DFT results

Cs$_2$ZrCl$_4$Br$_2$ (#12), neutral cesium monovacancy, 36-atom cell; r²SCAN+rVV10; calculated largest E$_g$ near the Fermi energy: 3.540 eV; calculated HOMO-LUMO gap: 0.000 eV
scandium niobium silicide (Sc$_2$NbSi$_2$) (#127), (101) slab, 13.0 Å film; r2SCAN; vacuum work function: 3.64 eV